First-principles data

intermetallic Co2Cu3Al2 [R3m], -0.5% biaxial strain in the (0001) plane
functional: DFT (PBEsol)
V/N: 11.9 Å3/atom

lithium bismuthide [P63/mmc]
functional: DFT (PBE)
remark: doubtful
mean high-frequency relative permittivity: 10.41
orientationally averaged refractive index in the long-wavelength limit: 3.226

ordered Hf0.5Zr0.5O2 [P-4m2]
functional: DFT (PBEsol)
cell parameter a: 3.568 angstrom
c-axis lattice parameter: 5.163 angstrom
ρ_calc: 8.433 g/cm^3
⟨dNN⟩: 2.062 angstrom

gallium antimonide [I-4m2], -2.25% uniaxial strain along [110], other dimensions held
functional: DFT (PBEsol)
N(E) within ~0.2 eV of EF: 0.387 states/eV per atom
average Fermi velocity: 12.15 10⁵ m/s
uniaxial tensile stress (negative in compression): -3.060 GPa

MgMnSeTe [Pm]
functional: DFT (PBEsol)
largest local spin magnetic moment μ_spin: 4.169 μB

W4S3Se5 [P3m1], +2% biaxial strain in the (0001) plane, other dimensions held
functional: optB88-vdW
calculated band gap Eg: 0.42 eV

TiTaC2 [P4/mmm]
functional: DFT (PBEsol)
remark: without LO-TO splitting
highest-frequency Γ mode without LO–TO splitting: 643 1/cm

willemite-II Si3N4 [I-43d]
functional: DFT (LDA)
formation energy: -1.42 eV per atom
measured: Si3N4 (β, P63): formation enthalpy -827.8 kJ/mol

TiSn3S5Se3 [Pm]
functional: MACE-MPA-0+D3(BJ) (machine-learned potential)
remark: without LO-TO splitting
highest-frequency Γ mode without LO–TO splitting: 312 1/cm

tungsten gallium sulfide (W4GaS8) [F-43m], -0.75% biaxial strain in the (001) plane
functional: vdW-DF2
remark: doubtful: the average over energy may be far from the value at the Fermi level itself, and can even change the other way
N(E) within ~0.4 eV of EF: 0.377 states/eV per atom

ordered Si0.5Ge0.5 [R-3m], on the lattice of SiSn
functional: PBEsol+SOC
N(E) within ~0.2 eV of EF: 0.048 states/eV per atom

ordered Hf0.5Zr0.5Ta0.5Nb0.5O4 [Cmm2], +2% uniaxial strain along [100]
functional: DFT (r2SCAN)
cell parameter a: 6.994 angstrom
b: 6.886 angstrom
c-axis lattice parameter: 6.208 angstrom
ρ_calc: 7.460 g/cm^3
⟨dNN⟩: 2.037 angstrom
minimum distance from Ta to its nearest neighbors: 2.010 angstrom

FeBrCl, two-dimensional (2D) nanosheet, on the lattice of CuBrCl
functional: DFT (PBEsol)
lowest zone-center optical phonon frequency (negative if imaginary): -67.68 1/cm

SbGaAl2N4 [P3m1]
functional: revPBE
N(E) within ~0.2 eV of EF: 0.441 states/eV per atom

TaRuCoAl [P4mm]
functional: DFT (r2SCAN)
formation energy: -0.48 eV per atom

barium scandium niobium oxide (Ba2ScNbO6) [P4/mmm], -3% biaxial strain in the (001) plane
functional: DFT (r2SCAN)
remark: doubtful
effective mass of electrons: 0.44 m_e

Al2NAs [P3m1], on the lattice of Al2NP
functional: r2SCAN+D3(BJ)
N(E) within ~0.4 eV of EF: 0.198 states/eV per atom

lanthanum copper oxytelluride [P4/nmm], +4.5% shear strain between [110] and [001]
functional: DFT (PBE)
harmonic mean of the directional hole effective masses: 0.456 m_e
E(ε) − E(0): 1.209 meV/atom
shear stress σs: 0.722 GPa

In2AlAs2Sb [Imm2], +1% uniaxial strain along [001]
functional: CHGNet 0.3.0 (machine-learned potential)
remark: without LO-TO splitting
highest-frequency Γ mode without LO–TO splitting: 251 1/cm

Ba2ErVO6 [Fm-3m]
functional: PBE+U
cell parameter a: 8.294 angstrom

FeSe, sheet
functional: DFT (LDA)
remark: doubtful
electron work function: 4.59 eV

ruthenium cobalt nickel silicide (RuCoNi2Si8) [P2/m]
functional: LAK
N(E) within ~0.4 eV of EF: 0.244 states/eV per atom

lead selenide [Pm-3m]
functional: PET-MAD-S 1.6 (machine-learned potential)
remark: doubtful: it includes the strain energy of another functional's geometry
formation energy: -0.42 eV per atom
measured: PbSe (Fm-3m): formation enthalpy -99.6 kJ/mol

stannite Cu2CdSiTe4 [I-42m]
functional: DFT (PBEsol)
cell parameter a: 6.084 angstrom
c-axis lattice parameter: 11.77 angstrom
ρ_calc: 5.932 g/cm^3
⟨dNN⟩: 2.577 angstrom
minimum distance from Cd to its nearest neighbors: 2.807 angstrom
longest Cd–X distance (X = first-shell neighbor): 2.807 angstrom
measured: a = 6.12, c = 11.79 Å (tetragonal), density 5.8811 g/cm³ (tetragonal, calculated from X-ray cell)